Computed values

compound; space group; system; functional; remark; result
ScAgGa2; Cmcm; -; r2SCAN; -; "plasma frequency 4.32 eV; rms Fermi velocity 5.77 ×10⁵ m/s; resistivity times mean free path 16.2 ×10⁻¹⁶ Ω m²; lowest plasma frequency 3.85 eV; highest plasma frequency 4.93 eV; resistivity times mean free path along best axis 13.1 ×10⁻¹⁶ Ω m²"
NiMnLaC2; I-4m2, tetragonal; -; r2SCAN; -; "colour CIELAB (L*) 77; colour CIELAB (a*) -6; colour CIELAB (b*) 3; colour CIELAB (C*) 7"
Ti2CSe; P63/mmc; -; r2SCAN; metallic, and in good metals electrons carry most of the heat; "bulk over shear modulus 1.38; longitudinal sound speed 7.66 km/s; transverse sound speed 4.65 km/s; mean sound speed 5.14 km/s; Debye temperature 644 K; minimum lattice thermal conductivity 1.7 W/(m K)"
CoSn3; I41/acd; 119Sn Mössbauer spectrum; r2SCAN; -; mean isomer shift against CaSnO3 or SnO2 2.19 mm/s
InBa8; I4/mmm, tetragonal; -; r2SCAN; -; energy of formation -0.11 eV/atom
Mn4GaAl3; Pmmm; -; r2SCAN; -; "nearest neighbours (Mn–Al) 2.66 Å; nearest neighbours (Mn–Ga) 2.66 Å"
Tl2H2S; C2/m, monoclinic; -; r²SCAN+rVV10; -; energy of formation -0.20 eV/atom
Ni12Nd2As7; P-6, hexagonal; -; r2SCAN; -; "plasma frequency 2.06 eV; rms Fermi velocity 2.27 ×10⁵ m/s; resistivity times mean free path 28.8 ×10⁻¹⁶ Ω m²; lowest plasma frequency 1.42 eV; highest plasma frequency 2.94 eV; resistivity times mean free path along best axis 14.9 ×10⁻¹⁶ Ω m²"